{"formula": "Cs2AgAuCl2F4", "sg": "Fmmm, no. 69", "xc": "r2SCAN meta-GGA", "remark": "doubtful: the cell and its end members may not have kept one structure", "energy of mixing from Cs2AgAuF6 and Cs2AgAuCl6 in the I4/mmm structure [meV/atom]": 42.48}